First-principles data

PW91 predicts that InAlGa2O6 (R3, no. 146) has an energy relative to the composition-weighted average of InGa3O6 and InAl3O6 in their R3 forms of -1.417 meV per atom.